{"formula": "gaseous WO(OH)⁻", "case": "triplet, anion of: hydroxooxotungsten", "xc": "r2SCAN-D4//ωB97X-D3(BJ)", "remark": "the singlet is spin-contaminated, so the true gap is probably about twice this; a ground state's spin is unsure", "electronic energy of the singlet relative to the triplet [eV]": -0.05}
{"formula": "gas-phase electron-impact dissociative ionization GaBr₂ + e⁻ → Br⁺ + GaBr + 2e⁻", "xc": "r2SCAN-D4//ωB97X-D3(BJ)", "remark": "not checked against measurements", "thermochemical threshold energy at 0 K [eV]": 13.61}